Simulation summary

Ruddlesden-Popper strontium orthotitanate (I4/mmm), at 15 GPa; PBEsol; volumetric strain: -8.438 %
monoclinic TaHfSe4 (P2/m), sheared by +0.75% between the [010] and [001] axes; PBE+D3(BJ); electronic density of states near the Fermi level (within about 0.2 eV): 0.352 states/eV per atom; energy relative to the unstrained structure: 0.188 meV/atom; shear stress component: 0.405 GPa
CoCrS2Br2, 2D sheet, +1% in-plane biaxial strain; PET-OMat-S (machine-learned potential); energy relative to the unstrained structure: 1.639 meV/atom; mean in-plane 2D stress (positive = tensile): 0.962 N/m
SbNbTe4 (P-6m2), at 4 GPa; PBE+D3(BJ); lattice parameter a: 3.556 Å; c: 13.81 Å; calculated density: 7.961 g/cm³; mean nearest-neighbour distance: 2.894 Å; minimum distance from Sb to its nearest neighbors: 3.021 Å; largest Sb–ligand distance in the first coordination shell: 3.021 Å
zinc(II) oxide; GW (G0W0@PBE); calculated electronic band gap: 2.16 eV [experiment: band gap = 3.35 eV (300 K)]
3C-silicon carbide; r2SCAN; structural energy difference relative to the C2 form: -819.2 meV/atom
W4GaAlC2 (P-6m2); optB88-vdW; electronic density of states near the Fermi level (within about 0.2 eV): 0.566 states/eV per atom
trigonal CoNiAl (P3m1); PBEsol; magnetization M: 0.40 μ_B/atom